Computed values

compound  case  method  remark  result
near-interface regular Si-Si bond in Si4O5N2 on Si(001)  0.1 Å into the amorphous Si4O5N2 from interface 2, total charge 0, reaction: Si-Si + HF → Si-F + H-Si  RPBE  one path at one site in one model; not checked against measurements  E_TS − E_FS 0.75 eV
non-crystalline In–Ga–Zn oxide with [In]:[Ga]:[Zn] = 10:1:1  Ga atom (bonded to 5 O; 2.38 Å from the defect) at interstitial H (charge -1; as a hydroxyl; nearest metals Zn at 2.3 Å, Ga at 2.4 Å, In at 2.6 Å, In at 2.6 Å and In at 2.9 Å)  LAK on r2SCAN geometries  such values missed their lab check; a learned potential made the glass; it may ionize in a larger cell; metals trap two of the electrons, and in HSE06 such forms are almost never as stable as charge +1; includes a lasting rearrangement of the glass  ⁷¹Ga QCC (C_Q) -8.6 MHz
gaseous hexacarbonylmolybdenum (Mo(CO)6)  O atom (bonded to C; one of 6 alike), isolated molecule  r2SCAN on r2SCAN+rVV10 geometries  -  O Bader charge (ground state) -1.14 e; q_Bader(O) with the core hole (hole charge included) -0.68 e
β-Si3N4(0001) with 6.0 NH2 and 6.0 NH per nm²  C atom (bonded to H, O and 2 C; one of 4 alike) of intact adsorbed Ti(OiPr)4, coverage 0.67 per nm²  r2SCAN+rVV10  -  bond length d(C-H) 1.10 Å; bond length d(C-O) 1.42 Å; r(C-C) 1.52 Å; height relative to the topmost heavy atom of the surface before adsorption 3.3 Å
Li adatom on Li-terminated L12 Al3Li(100)  top atoms rearranged into the most stable geometry found in the bulk-terminated surface cell  PBEsol + transition-state theory with r2SCAN vibrations  the same calculation in r2SCAN missed its lab check on pure metals' adatoms; this form of the face wouldn't be stable in equilibrium  log10 of the defect diffusivity in cm²/s at 300 °C -3.7; log10(δD_s / cm³ s⁻¹) at 100 °C, stoichiometric crystal -14.7; log10(δD_s / cm³ s⁻¹) at 300 °C, stoichiometric crystal -13.1; log10(δD_s / cm³ s⁻¹) at 400 °C, stoichiometric crystal -12.6
non-crystalline In–Ga–Zn oxide with [In]:[Ga]:[Zn] = 2:1:2  O atom (bonded to 1 In, 1 Ga and 1 Zn at 1.79 to 2.12 Å), sample 4, generated by quenching, no defect introduced  HSE06 on r2SCAN geometries  such values missed their lab check; a learned potential made the glass  nuclear quadrupole coupling constant C_Q of ¹⁷O 4.44 MHz
the transition state of the gas-phase reaction HCl + cyclo[NHSiH2NHSiH2] → NH2SiH2NHSiH2Cl  singlet path; second reactant: a molecular model of a silazane ring of two Si; surface modeled: silicon nitride  ωB97X-D3(BJ)  -  modulus of the imaginary frequency ω‡ 69 1/cm; additional inter-reactant Cl–Si bond distance 3.08 Å; bond order (Mayer) of the additional Cl···Si bonding interaction between the reactants 0.18; sum of Hirshfeld charges on the atoms of the first reactant -0.37 e
an isolated pair of neutral Ca and Rb atoms  lowest electronic state found, spin-unrestricted  scalar-relativistic r2SCAN  -  ⟨S**2⟩ at r = 1.2 Å 0.75; ⟨S**2⟩ at r = 1.3 Å 0.75; ⟨S**2⟩ at r = 1.4 Å 0.75; ⟨S**2⟩ at r = 1.5 Å 0.76; ⟨S**2⟩ at r = 1.6 Å 0.80; ⟨S**2⟩ at r = 1.8 Å 0.79
rhodium acetylacetonate complex Rh(acac)3 adsorbed on Rh(111)  acac: acetylacetonate  r2SCAN+rVV10//rev-vdW-DF2  the same calculation in rev-vdW-DF2 missed its lab check; the slab's lower magnetic state isn't used  adsorption energy (negative values indicate binding) -3.27 eV; ΔE_form (ref. Rh(s), CH4(g), H2O(g), H2(g)) 15.36 eV
amorphous InGaZnO4 (cooled at 3 K/ps)  In atom (with a share of the trapped electrons; neighbours O at 2.13, 2.15, 2.19 and 2.33 Å; nearest metal Ga at 2.73 Å; 4.96 Å from the defect) at an O vacancy holding one H (charge -1; as H on metal; the missing O was bonded to 3 Ga; nearest metals Ga at 1.9 Å, Ga at 2.4 Å, Ga at 2.5 Å, Ga at 2.7 Å and Zn at 3.4 Å)  r2SCAN  a learned potential made the glass; it may ionize in a larger cell; metals trap two of the electrons, and in HSE06 such forms are almost never as stable as charge +1  defect-induced increase in the s-electron population of the atom's sphere 0.10
pristine (0001) facet of α-phase Al2O3  Zn atom (in CH3Zn; bonded to C, and to 2 O of the surface) of reacted ZnMe2 (split into CH3Zn (on O) and CH3 (on Al)), 0.73 nm⁻² coverage  r2SCAN ΔSCF on r2SCAN+rVV10 geometries  its lab check passed, but had no case like this; its calibration, in a metal, may not carry over; other products may be lower  Zn 2p3/2 binding energy (referenced to the vacuum level of the adsorbate-free surface, calibrated to one measured line) 1026.46 eV
monoclinic HfO2  Cu interstitial defect, charge 0, spin 1/2, about C1 symmetry, nucleus: Hf with 7 O at 2.08 to 2.26 Å and 1 Cu at 2.70 Å, 2.7 Å from the atom with the most spin  HSE06  hardly checked against measurements for such a metal; this charge is never the stable one; the orbital term is left out, and may be large; the isotropic part lacks core polarization  isotropic component of the ¹⁷⁷Hf hyperfine tensor -3.69 MHz; ¹⁷⁷Hf dipolar HFC A_dip (A∥ = A_iso + 2A_dip) 3.97 MHz